Calculated properties

Calculations on Cu3Au2O6 (C2) with HSE06 yield a theoretical energy gap of 0.95 eV. With r2SCAN, we obtain for NaZnH3 (C2/c) a theoretical energy gap of 3.61 eV. With r2SCAN, we obtain for the rubidium nickel chromium fluoride RbNiCrF6 (F-43m, no. 216) a theoretical energy gap of 2.71 eV. With DD-r²SCANH with spin-orbit coupling, we obtain for Rb6Te2O9 (C2/c, no. 15) a theoretical energy gap of 5.02 eV. Calculations on Na2Al2Si3C5 (R3m, no. 160) with HSE06 yield a theoretical energy gap of 1.77 eV. Calculations on intermetallic Ce2Mn2Cu15 (R-3m, no. 166) with PBE yield a theoretical energy gap of 0.00 eV. With r²SCAN+rVV10, we obtain for the cesium calcium zinc chloride CsCaZnCl5 (C2/c, no. 15) a theoretical energy gap of 5.31 eV. With r²SCANh, we obtain for the barium manganese oxide Ba2MnO3 (C222_1, no. 20) a theoretical energy gap of 3.00 eV. With HSEsol, we obtain for the niobium sulfide NbS4 (Ibam, no. 72) a theoretical energy gap of 1.72 eV. As measured, YCu3S3 (trigonal, P-3) has a band gap of 1.78 eV (conductivity). With HSE06, we obtain for the yttrium copper sulfide YCu3S3 (R-3, no. 148) a theoretical energy gap of 2.19 eV. With r2SCAN, we obtain for the potassium osmium chloride KOsCl6 (I-4, no. 82) a theoretical energy gap of 1.23 eV. With r2SCAN, we obtain for Ga4Hf3O12 (R3) a theoretical energy gap of 3.93 eV. With r²SCAN+rVV10, we obtain for the cesium manganese vanadium oxide Cs2MnVO4 (I-4, no. 82) a theoretical energy gap of 0.37 eV. Calculations on double perovskite Sr2InOsO6 with HSE06 yield a theoretical energy gap of 2.50 eV. With r2SCAN, we obtain for the calcium neptunium fluoride CaNpF6 (P2_1/m, no. 11) a theoretical energy gap of 1.56 eV. When Sc2S3 (Fddd) is measured, the band gap is 2.8 eV. With HSE06, we obtain for the scandium sulfide Sc2S3 (Fddd, no. 70) a theoretical energy gap of 1.99 eV.